Computed values

[r2SCAN+rVV10//rev-vdW-DF2] V2P in Pnma (remark: not checked against measurements): harmonic free energy of formation at 200 °C (from solid V and black phosphorus) = -0.855 eV/atom, harmonic free energy of formation at 300 °C (from solid V and black phosphorus) = -0.848 eV/atom, harmonic free energy of formation at 400 °C (from solid V and black phosphorus) = -0.841 eV/atom
[r2SCAN+rVV10//rev-vdW-DF2] PdAl2 in Fm-3m (remark: not checked against measurements; counts from a falsely ferromagnetic state of an element): harmonic free energy of formation at 200 °C = -0.603 eV/atom, harmonic free energy of formation at 300 °C = -0.601 eV/atom, harmonic free energy of formation at 400 °C = -0.599 eV/atom
[r2SCAN+rVV10//rev-vdW-DF2] TiAl2 in I41/amd (remark: not checked against measurements): harmonic free energy of formation at 200 °C = -0.447 eV/atom, harmonic free energy of formation at 300 °C = -0.440 eV/atom, harmonic free energy of formation at 400 °C = -0.434 eV/atom
[r2SCAN+rVV10//rev-vdW-DF2] orthorhombic silicon phosphide in Cmc2_1 (remark: not checked against measurements): harmonic free energy of formation at 200 °C (from solid Si and black phosphorus) = -0.169 eV/atom, harmonic free energy of formation at 300 °C (from solid Si and black phosphorus) = -0.168 eV/atom, harmonic free energy of formation at 400 °C (from solid Si and black phosphorus) = -0.167 eV/atom
[RPBE//rev-vdW-DF2] L12 NbZn3 (remark: not checked against measurements): harmonic free energy of formation at 200 °C = -0.105 eV/atom, harmonic free energy of formation at 300 °C = -0.097 eV/atom, harmonic free energy of formation at 400 °C = -0.088 eV/atom
[RPBE//rev-vdW-DF2] B6C in Cmcm (remark: not checked against measurements): harmonic free energy of formation at 200 °C = -0.039 eV/atom, harmonic free energy of formation at 300 °C = -0.039 eV/atom, harmonic free energy of formation at 400 °C = -0.039 eV/atom
[optB88-vdW//rev-vdW-DF2] C15 ScAl2 in Fd-3m (remark: not checked against measurements): harmonic free energy of formation at 200 °C = -0.483 eV/atom, harmonic free energy of formation at 300 °C = -0.478 eV/atom, harmonic free energy of formation at 400 °C = -0.473 eV/atom
[r2SCAN+rVV10//rev-vdW-DF2] MoAl5 in P6_322 (remark: not checked against measurements): harmonic free energy of formation at 200 °C = -0.240 eV/atom, harmonic free energy of formation at 300 °C = -0.235 eV/atom, harmonic free energy of formation at 400 °C = -0.230 eV/atom
[r2SCAN+rVV10//rev-vdW-DF2] rhodium(III) bromide in C2/m (remark: not checked against measurements; has imaginary modes): harmonic free energy of formation at 200 °C (from solid Rh and Br2 gas at 1 bar) = -0.477 eV/atom, harmonic free energy of formation at 300 °C (from solid Rh and Br2 gas at 1 bar) = -0.415 eV/atom, harmonic free energy of formation at 400 °C (from solid Rh and Br2 gas at 1 bar) = -0.353 eV/atom
[RPBE//rev-vdW-DF2] tetravanadium heptoxide in P-1 (remark: not checked against measurements; open d shells are described poorly without a U): harmonic free energy of formation at 200 °C (from solid V and O2 gas at 1 bar) = -1.869 eV/atom, harmonic free energy of formation at 300 °C (from solid V and O2 gas at 1 bar) = -1.809 eV/atom, harmonic free energy of formation at 400 °C (from solid V and O2 gas at 1 bar) = -1.749 eV/atom
[optB88-vdW//rev-vdW-DF2] triniobium octachloride in P-3m1 (remark: not checked against measurements; open d shells are described poorly without a U): harmonic free energy of formation at 200 °C (from solid Nb and Cl2 gas at 1 bar) = -1.244 eV/atom, harmonic free energy of formation at 300 °C (from solid Nb and Cl2 gas at 1 bar) = -1.181 eV/atom, harmonic free energy of formation at 400 °C (from solid Nb and Cl2 gas at 1 bar) = -1.119 eV/atom
[RPBE//rev-vdW-DF2] NaCl-type hafnium carbide (remark: not checked against measurements): harmonic free energy of formation at 200 °C = -0.901 eV/atom, harmonic free energy of formation at 300 °C = -0.897 eV/atom, harmonic free energy of formation at 400 °C = -0.894 eV/atom
[rev-vdW-DF2] niobium tetrabromide in C2/m (remark: not checked against measurements): harmonic free energy of formation at 200 °C (from solid Nb and Br2 gas at 1 bar) = -0.836 eV/atom, harmonic free energy of formation at 300 °C (from solid Nb and Br2 gas at 1 bar) = -0.772 eV/atom, harmonic free energy of formation at 400 °C (from solid Nb and Br2 gas at 1 bar) = -0.709 eV/atom
[optB88-vdW//rev-vdW-DF2] hafnium tetraiodide in C2/c (remark: not checked against measurements; has imaginary modes): harmonic free energy of formation at 200 °C (from solid Hf and I2 gas at 1 bar) = -0.979 eV/atom, harmonic free energy of formation at 300 °C (from solid Hf and I2 gas at 1 bar) = -0.919 eV/atom, harmonic free energy of formation at 400 °C (from solid Hf and I2 gas at 1 bar) = -0.860 eV/atom
[optB88-vdW//rev-vdW-DF2] TaI4 in P-1 (remark: not checked against measurements): harmonic free energy of formation at 200 °C (from solid Ta and I2 gas at 1 bar) = -0.505 eV/atom, harmonic free energy of formation at 300 °C (from solid Ta and I2 gas at 1 bar) = -0.443 eV/atom, harmonic free energy of formation at 400 °C (from solid Ta and I2 gas at 1 bar) = -0.382 eV/atom
[rev-vdW-DF2] Ni5P4 in P63mc (remark: not checked against measurements): harmonic free energy of formation at 200 °C (from solid Ni and black phosphorus) = -0.484 eV/atom, harmonic free energy of formation at 300 °C (from solid Ni and black phosphorus) = -0.483 eV/atom, harmonic free energy of formation at 400 °C (from solid Ni and black phosphorus) = -0.481 eV/atom
[r2SCAN+rVV10//rev-vdW-DF2] Rh4Al13 in C2/m (remark: not checked against measurements): harmonic free energy of formation at 200 °C = -0.630 eV/atom, harmonic free energy of formation at 300 °C = -0.629 eV/atom, harmonic free energy of formation at 400 °C = -0.627 eV/atom
[rev-vdW-DF2] molybdenum tetraiodide in Cmc2_1 (remark: not checked against measurements; open d shells are described poorly without a U): harmonic free energy of formation at 200 °C (from solid Mo and I2 gas at 1 bar) = -0.157 eV/atom, harmonic free energy of formation at 300 °C (from solid Mo and I2 gas at 1 bar) = -0.094 eV/atom, harmonic free energy of formation at 400 °C (from solid Mo and I2 gas at 1 bar) = -0.032 eV/atom
[r2SCAN+rVV10//rev-vdW-DF2] tantalum pentachloride in C2/m (remark: not checked against measurements; has imaginary modes): harmonic free energy of formation at 200 °C (from solid Ta and Cl2 gas at 1 bar) = -1.327 eV/atom, harmonic free energy of formation at 300 °C (from solid Ta and Cl2 gas at 1 bar) = -1.264 eV/atom, harmonic free energy of formation at 400 °C (from solid Ta and Cl2 gas at 1 bar) = -1.203 eV/atom
[r2SCAN+rVV10//rev-vdW-DF2] ScZn12 in I4/mmm (remark: not checked against measurements; counts from a magnetic state of an element, which rev-vdW-DF2 finds nonmagnetic): harmonic free energy of formation at 200 °C = -0.159 eV/atom, harmonic free energy of formation at 300 °C = -0.157 eV/atom, harmonic free energy of formation at 400 °C = -0.155 eV/atom
[RPBE//rev-vdW-DF2] hexagonal zirconium monophosphide in P6_3/mmc (remark: not checked against measurements): harmonic free energy of formation at 200 °C (from solid Zr and black phosphorus) = -1.374 eV/atom, harmonic free energy of formation at 300 °C (from solid Zr and black phosphorus) = -1.367 eV/atom, harmonic free energy of formation at 400 °C (from solid Zr and black phosphorus) = -1.361 eV/atom
[optB88-vdW//rev-vdW-DF2] alpha-quartz SiO2 in P3221 (remark: not checked against measurements): harmonic free energy of formation at 200 °C (from solid Si and O2 gas at 1 bar) = -2.632 eV/atom, harmonic free energy of formation at 300 °C (from solid Si and O2 gas at 1 bar) = -2.570 eV/atom, harmonic free energy of formation at 400 °C (from solid Si and O2 gas at 1 bar) = -2.507 eV/atom
[optB88-vdW//rev-vdW-DF2] gamma-brass Cu9Al4 (remark: not checked against measurements): harmonic free energy of formation at 200 °C = -0.207 eV/atom, harmonic free energy of formation at 300 °C = -0.208 eV/atom, harmonic free energy of formation at 400 °C = -0.208 eV/atom
[optB88-vdW//rev-vdW-DF2] Zr2Zn in I4/mmm (remark: not checked against measurements; has imaginary modes): harmonic free energy of formation at 200 °C = -0.183 eV/atom, harmonic free energy of formation at 300 °C = -0.183 eV/atom, harmonic free energy of formation at 400 °C = -0.182 eV/atom
[rev-vdW-DF2] Nb2P5 in Pnma (remark: not checked against measurements): harmonic free energy of formation at 200 °C (from solid Nb and black phosphorus) = -0.597 eV/atom, harmonic free energy of formation at 300 °C (from solid Nb and black phosphorus) = -0.591 eV/atom, harmonic free energy of formation at 400 °C (from solid Nb and black phosphorus) = -0.586 eV/atom
[optB88-vdW//rev-vdW-DF2] Nb5B6 in Cmmm (remark: not checked against measurements): harmonic free energy of formation at 200 °C = -0.732 eV/atom, harmonic free energy of formation at 300 °C = -0.728 eV/atom, harmonic free energy of formation at 400 °C = -0.724 eV/atom
[optB88-vdW//rev-vdW-DF2] Pt8Al21 in I4_1/a (remark: not checked against measurements): harmonic free energy of formation at 200 °C = -0.763 eV/atom, harmonic free energy of formation at 300 °C = -0.760 eV/atom, harmonic free energy of formation at 400 °C = -0.756 eV/atom
[optB88-vdW//rev-vdW-DF2] Ti7Cl16 in Pnnm (remark: not checked against measurements; open d shells are described poorly without a U): harmonic free energy of formation at 200 °C (from solid Ti and Cl2 gas at 1 bar) = -1.526 eV/atom, harmonic free energy of formation at 300 °C (from solid Ti and Cl2 gas at 1 bar) = -1.469 eV/atom, harmonic free energy of formation at 400 °C (from solid Ti and Cl2 gas at 1 bar) = -1.412 eV/atom
[rev-vdW-DF2] titanium monoboride in Pnma (remark: not checked against measurements): harmonic free energy of formation at 200 °C = -0.844 eV/atom, harmonic free energy of formation at 300 °C = -0.840 eV/atom, harmonic free energy of formation at 400 °C = -0.836 eV/atom
[r2SCAN+rVV10//rev-vdW-DF2] nickel hydride in Fm-3m (remark: not checked against measurements): harmonic free energy of formation at 200 °C (from solid Ni and H2 gas at 1 bar) = 0.091 eV/atom, harmonic free energy of formation at 300 °C (from solid Ni and H2 gas at 1 bar) = 0.120 eV/atom, harmonic free energy of formation at 400 °C (from solid Ni and H2 gas at 1 bar) = 0.148 eV/atom
[rev-vdW-DF2] V6Si5 in Ibam (remark: not checked against measurements): harmonic free energy of formation at 200 °C = -0.489 eV/atom, harmonic free energy of formation at 300 °C = -0.484 eV/atom, harmonic free energy of formation at 400 °C = -0.479 eV/atom
[optB88-vdW//rev-vdW-DF2] vanadium(II) chloride in C2/m (remark: not checked against measurements; open d shells are described poorly without a U): harmonic free energy of formation at 200 °C (from solid V and Cl2 gas at 1 bar) = -1.165 eV/atom, harmonic free energy of formation at 300 °C (from solid V and Cl2 gas at 1 bar) = -1.111 eV/atom, harmonic free energy of formation at 400 °C (from solid V and Cl2 gas at 1 bar) = -1.057 eV/atom